MS-PBEl run on monoclinic Mg11MnB4N12 (space group Cm), close dopant pair finished: total magnetic moment per cell = 8 μB, maximum site-projected spin moment = 4.030 μB
r2SCAN+rVV10 run on tetragonal Fe2PtNiN (space group P4/mmm) finished: density of electronic states g(E) within roughly 0.4 eV on either side of the Fermi level = 0.583 states/eV per atom, spin polarization near E_F = -65.73 %, maximum site-projected spin moment = 2.890 μB
HSE06 run on Hg3Zn2Se2Te3 (space group Cm), neutral Te vacancy (site 3 of 3), 30-atom cell, from the pure elements (remark: doubtful: it includes the strain energy of another functional's geometry) finished: energy of formation = 1.56 eV
PBEsol+U run on cubic potassium hexafluoronickelate(IV) (space group Fm-3m), (110) facet, film 11.4 angstroms in thickness finished: electron affinity = 6.34 eV
rev-vdW-DF2 run on tetragonal PbSn4STe4 (space group I4/mmm) finished: G_VRH = 23.10 GPa, Young's modulus (Voigt–Reuss–Hill average) = 58.24 GPa, C11 = 72.56 GPa, C12 = 43.67 GPa, C13 = 6.51 GPa
mBEEF run on HfZrTiNi4As4 (space group Pm) (remark: doubtful: the average over energy may be far from the value at the Fermi level itself, and can even change the other way) finished: density of electronic states g(E) within roughly 0.4 eV on either side of the Fermi level = 0.368 states/eV per atom
r2SCAN run on tetragonal PtCu3 (space group I4/mmm) finished: volume per atom = 12.5 Å^3/atom
r2SCAN run on monoclinic PdAu3In2 (space group C2/m), Li substitutional on Au (Li_{Au}) (next to 8 Au, 3 In and 1 Pd), 1 out of 18 (remark: doubtful: the k-mesh, or the interpolation on it, may be too coarse) finished: lattice constant a = 13.06 angstrom, length of lattice vector b = 3.911 angstrom, lattice parameter c = 9.677 angstrom, average distance from the impurity site to the 12 nearest atoms = 2.944 angstrom
PBEsol run on Pd7BiTe2 (space group I4/mmm), (100) surface, 8.7 Å film finished: specific surface energy = 0.51 J m⁻²
r2SCAN+rVV10 run on CrHfCN (space group Cm), neutral Cr vacancy, 32-atom cell (remark: doubtful: the moment doesn't fit the electron count, so bands are partly filled on this k-mesh) finished: total magnetic moment per cell = 2.51 μB, maximum site-projected spin moment = 2.373 μB
r2SCAN+D3(BJ)-ATM run on tetragonal Cs2VF4(001) (space group I4/mmm), film 14.6 angstroms in thickness (remark: not the ground state) finished: ionization potential (IP) = 0.90 eV
r2SCAN+SOC run on tetragonal La2AuZn4Al3 (space group P-4m2), neutral vacancy on the Al sublattice (V_{Al}) (5-fold site), simulation box of 30 atoms finished: density of electronic states g(E) within roughly 0.4 eV on either side of the Fermi level = 0.490 states/eV per atom
PBEsol run on CoTeI, neutral vacancy on the I sublattice (V_{I}) in a sheet, simulation box of 36 atoms finished: thickness d from the bottommost to the topmost atom = 2.934 angstrom, mean outward relaxation of the nearest neighbours around the defect = 0.096 angstrom, maximum host-atom displacement = 0.113 angstrom
MACE-MPA-0 (machine-learned potential) run on cubic MgInCl3 (space group Pm-3m), Se substitutional on Cl (Se_{Cl}), 1 out of 24 (remark: doubtful: the cell's symmetry or starting geometry may have kept it from a lower structure) finished: substitutional energy = 2.14 eV
PBEsol run on Co2NiGa3 (space group P-3m1), (10-10) surface, 7.0 Å film finished: density of electronic states g(E) within roughly 0.2 eV on either side of the Fermi level = 0.614 states/eV per atom, spin polarization near E_F = -25.48 %, maximum site-projected spin moment = 0.545 μB
PBE0 run on ilmenite-type ZnGeO3 (space group R-3), Na substituting for Ge, 1 in 8 (remark: doubtful) finished: calculated widest DOS gap near the Fermi level E_F = 2.746 eV
r2SCAN+SOC run on monoclinic GaAl4NAs4 (space group Cm), Te substitutional on As (Te_{As}) (site 1 of 4), 1 out of 20 (remark: doubtful: it includes the strain energy of another functional's geometry) finished: substitutional energy = 1.05 eV
HSE06 run on trigonal strontium metatantalate(10-11) (space group P-31m), film 10.4 angstroms in thickness finished: electron affinity = 2.18 eV
r2SCAN run on monoclinic AgCu4 (space group C2/m) finished: lattice constant a = 8.254 angstrom, length of lattice vector b = 3.696 angstrom, lattice parameter c = 5.846 angstrom
PBEsol run on Sc3PdAl3Si2 (space group P31m), Sn substituting for Si, 1 in 6 finished: substitutional energy = 0.80 eV
r2SCAN+D3(BJ) run on monoclinic TaW3S7Se (space group Pm), Cl substitutional on S (Cl_{S}) (site 5 of 7), 1 out of 28 finished: substitutional energy = -0.27 eV
AM05 run on BaSnO3 (space group R-3), (11-20) surface, 11.4 Å film (remark: doubtful: it includes the strain energy of another functional's geometry) finished: specific surface energy = 0.67 J m⁻²
vdW-DF3-opt2 run on Sr2GeTe4 (space group Ama2), I substituting for Te (site 3 of 3), 1 in 16 (remark: doubtful: it includes the strain energy of another functional's geometry) finished: substitutional energy = -0.53 eV
LDA run on tetragonal V5GaAl2(100) (space group I4/mmm), film 5.5 angstroms in thickness (remark: doubtful: it includes the strain energy of another functional's geometry) finished: specific surface energy = 2.29 J m⁻²
PET-OMat-S+D3(BJ) (machine-learned potential) run on orthorhombic NaLiC2N2 (space group Pmc21) (remark: doubtful: it relaxed to a cell whose proportions differ from the given one's by over 8%) finished: volume per atom = 18.6 Å^3/atom
r2SCAN run on monoclinic Fe8CoRhPt2 (space group C2/m) finished: calculated density = 10.83 g/cc, nearest-neighbor distance averaged over all atoms = 2.506 angstrom, lattice constant a = 8.217 angstrom, length of lattice vector b = 8.219 angstrom, lattice parameter c = 4.977 angstrom, angle β between the conventional lattice vectors a and c = 114.3 °
r2SCAN run on hexagonal ditantalum nitride(11-20) (space group P-31m), film 5.3 angstroms in thickness finished: density of electronic states g(E) within roughly 0.2 eV on either side of the Fermi level = 0.873 states/eV per atom
HSE06 run on cubic Sr2PdAg(110) (space group Fm-3m), film 7.9 angstroms in thickness (remark: doubtful: it includes the strain energy of another functional's geometry) finished: specific surface energy = 0.51 J m⁻²
SG4 run on tetragonal Ru3IrCu2Al6 (space group P4mm), neutral Ru-on-Al antisite (Ru_{Al}) (site 4 of 6), pure-element reservoirs, 48-atom supercell (remark: doubtful: it includes the strain energy of another functional's geometry) finished: energy of formation = 2.14 eV
PBEsol run on rhombohedral WPt5 (space group R32) (remark: without LO-TO splitting) finished: ω_max(Γ) = 190 cm^-1
r2SCAN+SOC run on MgAgF4 (space group P21/c), (001) surface, 8.1 Å film finished: WF = 7.07 eV
HSE12 run on trigonal lutetium oxyselenide (space group P-3m1) finished: calculated band gap = 3.37 eV